Simulation summary

PET-OMat-S (machine-learned potential) gives In4BAlAs5P (Cm) a lowest zone-center optical phonon frequency (negative if imaginary) of 42.29 1/cm.
MACE-MPA-0 (machine-learned potential) predicts that Sn₂GeSi (P4̄m2, No. 115) has a Hill-averaged shear modulus GH of 23.58 GPa, an E_Hill of 62.81 GPa, an elastic tensor component C11 of 97.89 GPa, an elastic tensor component C12 of 38.21 GPa, an elastic tensor component C13 of 51.07 GPa and an elastic tensor component C33 of 83.29 GPa.
GGA-PBEsol gives ZnHgCdTe₃ (P3m1, No. 156) (under biaxial strain of -2.4% in the (0001) plane) a lowest zone-center optical phonon frequency (negative if imaginary) of 22.08 1/cm.
GGA-PBE predicts that GeSi3O8 (Cmmm) (+1.6% biaxial strain in the (001) plane, other dimensions held) has a harmonic average of the effective mass of holes over crystal directions of 1.329 m₀.